First-principles data

## Y3Cu4Si2 (space group C2/m, #12)
DFT (r2SCAN) results
Bader volume averaged over Y sites: 15.3 Å^3
Bader volume averaged over Cu sites: 18.5 Å^3
Bader volume averaged over Si sites: 23.0 Å^3

## Pd2HfGa (space group P63/mmc, #194)
DFT (r2SCAN) results
Bader volume averaged over Pd sites: 19.4 Å^3
Bader volume averaged over Hf sites: 14.0 Å^3
Bader volume averaged over Ga sites: 14.4 Å^3

## Y4NiSeS2 (space group P2/m, #10)
DFT (r2SCAN) results
Bader volume averaged over Y sites: 15.8 Å^3
Bader volume averaged over Ni sites: 28.6 Å^3
Bader volume averaged over Se sites: 30.2 Å^3
Bader volume averaged over S sites: 27.9 Å^3

## La3Zn2Al4 (space group C2/m)
DFT (r2SCAN) results
Bader volume averaged over La sites: 24.6 Å^3
Bader volume averaged over Zn sites: 24.7 Å^3
Bader volume averaged over Al sites: 24.0 Å^3

## Au6Ga2Al (space group C2/m, #12)
DFT (r2SCAN) results
Bader volume averaged over Au sites: 21.2 Å^3
Bader volume averaged over Ga sites: 13.3 Å^3
Bader volume averaged over Al sites: 6.8 Å^3

## MgAg2In (space group P63/mmc, #194)
DFT (r2SCAN) results
Bader volume averaged over Mg sites: 7.2 Å^3
Bader volume averaged over Ag sites: 24.9 Å^3
Bader volume averaged over In sites: 23.4 Å^3

## La2AsO2 (space group I4/mmm, #139)
DFT (r2SCAN) results
Bader volume averaged over La sites: 20.6 Å^3
Bader volume averaged over As sites: 39.5 Å^3
Bader volume averaged over O sites: 13.4 Å^3

## GaPSeS3 (space group P1, #1)
DFT (r2SCAN) results
Bader volume averaged over Ga sites: 13.2 Å^3
Bader volume averaged over P sites: 11.6 Å^3
Bader volume averaged over Se sites: 31.6 Å^3
Bader volume averaged over S sites: 28.9 Å^3

## LaPt2Cu (space group R-3m)
DFT (r2SCAN) results
Bader volume averaged over La sites: 19.9 Å^3
Bader volume averaged over Pt sites: 20.5 Å^3
Bader volume averaged over Cu sites: 12.6 Å^3

## YCuAuGa2 (space group P4/nmm)
DFT (r2SCAN) results
Bader volume averaged over Y sites: 16.3 Å^3
Bader volume averaged over Cu sites: 17.1 Å^3
Bader volume averaged over Au sites: 22.8 Å^3
Bader volume averaged over Ga sites: 17.0 Å^3

## K4PbPu3O12 (space group R-3, #148)
r2SCAN+U results
Bader volume averaged over K sites: 18.7 Å^3
Bader volume averaged over Pb sites: 19.8 Å^3
Bader volume averaged over Pu sites: 14.0 Å^3
Bader volume averaged over O sites: 15.3 Å^3

## CaPt4Ga2Al (space group R-3m, #166)
DFT (r2SCAN) results
Bader volume averaged over Ca sites: 13.4 Å^3
Bader volume averaged over Pt sites: 23.2 Å^3
Bader volume averaged over Ga sites: 13.4 Å^3
Bader volume averaged over Al sites: 4.4 Å^3

## CaNiAl4 (space group Pmma)
DFT (r2SCAN) results
Bader volume averaged over Ca sites: 13.9 Å^3
Bader volume averaged over Ni sites: 30.7 Å^3
Bader volume averaged over Al sites: 15.0 Å^3

## Y2Al3Si2 (space group C2/m, #12)
DFT (r2SCAN) results
Bader volume averaged over Y sites: 15.7 Å^3
Bader volume averaged over Al sites: 16.7 Å^3
Bader volume averaged over Si sites: 25.9 Å^3

## TlZnVF6 (space group Imma, #74)
r2SCAN+U results
Bader volume averaged over Tl sites: 34.8 Å^3
Bader volume averaged over Zn sites: 8.4 Å^3
Bader volume averaged over V sites: 7.7 Å^3
Bader volume averaged over F sites: 14.6 Å^3

## elpasolite Cs2KInF6
DFT (r2SCAN) results
Bader volume averaged over Cs sites: 35.3 Å^3
Bader volume averaged over K sites: 17.9 Å^3
Bader volume averaged over In sites: 10.9 Å^3
Bader volume averaged over F sites: 16.5 Å^3